Q: What does r2SCAN with HSE06 band edges give for a Zr-on-Y substitution (Zr_Y) in LaY3O6 (C2) (site 4c at 0.03 0.28 0.78, in the growth that favours it most)?
A: The E_form at the VBM (q = +1) is -3.94 eV.

Q: What does RPA+ on HSE06's orbitals give for V_O migration in bixbyite Sc2O3 (+2 charge state) (remark: not checked against measurements)?
A: The activation barrier for one jump of 2.84 Å (third-shortest jump length) is 0.63 eV.

Q: What does r2SCAN+rVV10 with HSE06 band edges give for a Rb-site vacancy (V_Rb) in Rb2Sb2Se3S (P1) (site 1a at 0.31 0.71 0.48, in the growth that favours it most)?
A: The defect formation enthalpy with the Fermi energy at midgap is 0.47 eV.

Task: estimate the DFT (r2SCAN) result for a dilute Si impurity in rocksalt HfN (remark: it replaces N; with a chemical potential of -3.23 eV for the replaced atom).
Answer: solution energy relative to the elemental solute 2.62 eV

Task: estimate the hybrid DFT (HSE06) result for a (0001)-oriented surface of TlTmS2 (R-3m) (top layer half a layer of Tl, then S, from the bulk band edges) (remark: 4f levels left out).
Answer: electron affinity 2.23 eV

Task: estimate the hybrid DFT (HSE06) result for a (102)-oriented surface of WO3 (P2_1/c) (top layer O, then O and W, from the bulk band edges).
Answer: IP 9.83 eV

Task: estimate the DFT (r2SCAN) result for a (011)-oriented surface of AgTaS3 (Cmcm) (top layer half a layer of S, then S).
Answer: vertical relaxation of surface sulfur (negative towards the centre of the slab) -0.10 Å

Q: What does r2SCAN+rVV10 give for In3TeSe3 (R-3)?
A: The first-neighbor distance r(In–Se) is 2.64 Å and the first-neighbor distance r(In–Te) is 3.08 Å.

Q: What does DFT (r2SCAN) give for a (101)-oriented surface of alpha-MgH2 (P4_2/mnm) (top layer H, then Mg)?
A: The occupied surface-state energy relative to the VBM is 0.65 eV, the empty surface state depth below EC is 0.13 eV and the direction-averaged surface stress (tensile positive) is 0.6 N/m.

Q: What does r2SCAN+rVV10 give for a (101)-oriented surface of In4As3Te (I-42m) (top layer half a layer of As, then In)?
A: The vacuum work function is 3.89 eV.

Task: estimate the DFT (r2SCAN) result for a (100)-oriented surface of Nb9Ni4Ge (I4/mcm) (top layer half a layer of NbGe, then Nb).
Answer: vacuum work function 4.00 eV

Task: estimate the DFT (r2SCAN) result for a dilute B solute on Si's site in Zr2Si (I4/mcm) (remark: with a chemical potential of -2.48 eV for the replaced atom).
Answer: solution energy relative to the elemental solute -0.66 eV

Q: What does r2SCAN with HSE06 band edges give for MgZn7O8 (P3m1)?
A: The p-type Fermi-level pinning energy relative to the valence band maximum is 0.13 eV and the depth of the n-type pinning level below EC is -1.64 eV.

Q: What does DFT (r2SCAN) give for a (0001)-oriented surface of Ca2Ni12P7 (P-6) (top layer CaNi6P3, then CaNi6P4 and, on the other side, top layer CaNi6P4, then CaNi6P3)?
A: The mean E_surf is 1.39 J/m2 and the directionally averaged mean tensile surface stress f is 1.3 N/m.

Q: What does DFT (r2SCAN) give for the (010) surface of CaFeOSe (Cmc21) (ending in Ca over Se, from the bulk band edges)?
A: The IP is 3.41 eV.

Q: What does r2SCAN+rVV10 give for a (100)-oriented surface of IO2F (P2_12_12_1) (top layer F, then I and O, from the bulk band edges)?
A: The electron affinity is 3.77 eV.

Task: estimate the hybrid DFT (HSE06) result for the Sn–vacancy complex (Sn_Hf–V_O) in baddeleyite-type HfO2 (remark: shallow levels aren't counted).
Answer: most positive stable charge state 2 e and most negative stable charge state -2 e

Q: What does PBE0 give for the Ge–O complex (Ge_Si–O_N) in β-Si3N4 (P6_3/m)?
A: The (+1/-1) level relative to the valence band maximum is 3.36 eV.

Q: What does DFT (r2SCAN) give for a configurationally random alloy of CoIrAl9 (P2_1/c)?
A: The V/N is 15.4 Å³ per atom.

Task: estimate the r2SCAN with HSE06 band edges result for Er on Zr's site in Hf7ZrO16 (P1) (remark: 4f levels left out).
Answer: acceptor ionization energy (0/-1) 0.80 eV and (0/-1) level's depth below the conduction band minimum 5.10 eV

Q: What does r2SCAN with HSE06 band edges give for a Zr interstitial (Zr_i) in Ba4Zr3O10 (I4/mmm)?
A: The no. of unpaired e⁻ (charge +4) is 0.00 and the no. of unpaired e⁻ (charge +3) is 1.

Q: What does hybrid DFT (HSE06) give for Si on Hf's site next to a vacancy of Hf in HfZrO4 (Pc) (an ordered alloy) (remark: the host may rearrange around Si_Hf–v_Hf(0))?
A: The spin magnetic moment in the 0 charge state is 0 Bohr magnetons.

Q: What does r2SCAN with HSE06 band edges give for Li on Mg's site in Bi2MgO4 (C2/m)?
A: The acceptor ionization energy (0/-1) is 0.59 eV and the (0/-1) level's depth below the conduction band minimum is 2.64 eV.

Q: What does DFT (r2SCAN) give for a neutral Zr vacancy in ZrNb3O6 (R-3) (Zr-rich)?
A: The net magnetic moment change Δμ is 0.0 Bohr magnetons.

Q: What does DFT (r2SCAN) give for a (111)-oriented surface of Bi2(CO3)3 (I2_13) (top layer 3 O, then 3 O and 3 O and, on the other side, top layer 3 O, then 3 O and BiC3O3)?
A: The mean E_surf is 0.35 J/m2, the occupied surface-state energy relative to the VBM is 0.27 eV, the empty surface state depth below EC is 0.17 eV and the directionally averaged mean tensile surface stress f is 0.5 N/m.

Task: estimate the hybrid DFT (HSE06) result for the Mg–Mg complex (Mg_Si–Mg_Si) in α-quartz SiO2 (P3_221) (remark: Mg_Si–Mg_Si(-4) may not be converged; Mg_Si–Mg_Si can rearrange into a lower defect).
Answer: binding energy (energy released on pairing) for (Mg_Si–Mg_Si)[-4] formed from Mg_Si[-2] + Mg_Si[-2] -2.75 eV

Task: estimate the hybrid DFT (HSE06) result for a Cu interstitial (Cu_i) in SrCu2O4 (I4_1/a).
Answer: (+2/+1) level relative to the valence band maximum 1.42 eV, (+2/+1) level's depth below the conduction band minimum 0.90 eV, (+1/0) level relative to the valence band maximum 1.45 eV, donor ionization energy (+1/0) 0.86 eV, acceptor ionization energy (0/-1) 1.67 eV and (0/-1) level's depth below the conduction band minimum 0.64 eV

Q: What does hybrid DFT (HSE06) give for a configurationally random alloy of Mo0.381Cr0.619Si2 (P6_222)?
A: The calculated smallest direct band-gap energy Eg,dir is 1.48 eV and the calculated bowing parameter b of the energy gap is -0.39 eV.

Task: estimate the DD-RSH-CAM result for Sb on Ge's site in MgGeAs2 (I-42d).
Answer: zero-phonon line energy E_ZPL for capture of a hole by the defect with charge 0 1.49 eV, E_rel (h⁺ capture at q = 0) 0.31 eV, mean energy of the phonons coupled to hole capture by a centre of charge 0 20 meV, S (Huang–Rhys, lower bound) for h⁺ capture at q = 0 15.2, classical barrier ΔEb for non-radiative hole capture in the 0 charge state 1.14 eV and Eem (radiative h⁺ capture, initial charge 0) 1.18 eV

Task: estimate the DFT (r2SCAN) result for a neutral Se vacancy in Ag6SiO4(SeO4) (I41/amd) (Se-rich).
Answer: unrelaxed defect formation energy 10.36 eV

Task: estimate the r2SCAN with HSE06 band edges result for a C-on-O substitution (C_O) in orthorhombic As2O5 (site 4a at 0.21 0.22 0.25, in equilibrium with the phases into which the crystal would decompose) (remark: further charges may be stable).
Answer: E_form at the VBM (q = 0) 4.71 eV, E_form at the VBM (q = -1) 8.00 eV and E_form at the VBM (q = -2) 10.96 eV

Q: What does DFT (r2SCAN) give for a (110)-oriented surface of BaSr3O4 (Pm-3m) (top layer half a layer of Sr2O2, then BaSrO2)?
A: The empty surface state depth below EC is 0.64 eV and the direction-averaged surface stress (tensile positive) is 1.0 N/m.